near-interfacial H_i defect in an a-HfO2/a-In3GaZn2O8 stack, z = 3.6 Å into a-In3GaZn2O8 (z = 0 at interface 2), nearest bonded atoms 1 O at q = +1, 1 Ga and 1 In at q = -1 / DFT (r2SCAN) (remark: one site in one model; one charge is only metastable; its depth differs with its charge; the same calculation in HSE06 missed its lab check) / ε(+1/-1) − E_VBM, a-In3GaZn2O8: 2.39 eV
V_O with added N near the a-Al2O3/a-In3GaZn2O8 interface, a-In3GaZn2O8 side of interface 2, d = 0.6 Å / TASK (remark: one site in one model; the glass itself may hold the carrier; the same calculation in HSE06 missed its lab check) / ε(+1/0) − E_VBM, a-In3GaZn2O8: 0.47 eV